## Pb₂ZrSnO₆ (Amm2, No. 38), -2% biaxial strain in the (100) plane
PBE0@PBE results
theoretical band gap Eg: 4.61 eV

## In4P3As (Amm2)
HSE06@PBE results
theoretical band gap Eg: 0.75 eV